DFT results

At the r2SCAN+rVV10 level, the band of the O-H stretch of weakly hydrogen-bonded OH bonded to Si (the 2nd highest in wavenumber of 3 such; one mode per cell) at the reacting site after the step O-H* + HfI4 → O-HfI3* + HI on OH-terminated α-cristobalite SiO₂(101) with 4.9 single Si-OH groups per nm² (slab model with a cell area of 1.6 nm²) (remark: the product may have lower forms) shows a mean bond length ⟨r⟩ of the stretching bonds of 0.966 Å, a longitudinal Cartesian force constant between the bonded atoms of 47.2 eV/Å² and a hydrogen-bonding distance r(H···I) of 2.76 Å.
At the DFT (PBEsol) level, the band of the antisymmetric C-H stretch of CH3 bonded to O (2 modes per cell) at the reacting site before the step OMe* → H2C=O* + H* (earlier: OMe is adsorbed alone) on uncovered (110) face of molybdenum (slab model with a cell area of 1.1 nm²) shows a mean bond length ⟨r⟩ of the stretching bonds of 1.103 Å.
According to DFT (PBEsol), the band of the antisymmetric Hf-O stretch of O bonded to two Hf (mixed with the antisymmetric Hf-O stretch of OH bonded to two Hf; one mode per cell) at the reacting site after the step O-H* + O-HfCl3* → (O)2HfCl2* + HCl (earlier: HfCl4 binds at O-H and loses Cl as HCl) on amorphous HfO₂ with a surface OH density of 6.7 nm⁻² (slab model with a cell area of 1.2 nm²) (remark: one small patch, and a learned potential made the glass; the product may have lower forms) has a mean bond length ⟨r⟩ of the stretching bonds of 1.952 Å.
At the r2SCAN+rVV10 level, the band of the symmetric Mo-O stretch of O bonded to Ir and Mo (one mode per cell) at the reacting site after the step MoO2Cl2 → MoO2Cl* + Cl* on uncovered (111) face of iridium (slab model with a cell area of 1.0 nm²) (remark: the product may have lower forms) shows a mean bond length ⟨r⟩ of the stretching bonds of 1.768 Å and a longitudinal Cartesian force constant between the bonded atoms of 30.5 eV/Å².
At the rev-vdW-DF2 level, the band of the symmetric N-C stretch of CH3 bonded to N (the lower in wavenumber of 2 such; one mode per cell) at the reacting site after the step SiMe2(NMe2)2 → SiMe2(NMe2)* + NMe2* on pristine (0001) facet of alpha-Al₂O₃ (slab model with a cell area of 1.4 nm²) (remark: other bonds also changed, which the equation doesn't show; the product may have lower forms) shows a mean bond length ⟨r⟩ of the stretching bonds of 1.496 Å.
According to r2SCAN+rVV10, the band of the free N-H stretch of hydrogen-bonded NH2 bonded to Hf and Si (one mode per cell) at the reacting site after the step N-H* + HfBr4 → N-HfBr3* + HBr on β-Si₃N₄(0001) surface terminated with 6.0 NH₂ and 6.0 NH per nm² (slab model with a cell area of 1.5 nm²) (remark: the product may have lower forms) has a mean bond length ⟨r⟩ of the stretching bonds of 1.021 Å and a longitudinal Cartesian force constant between the bonded atoms of 38.7 eV/Å².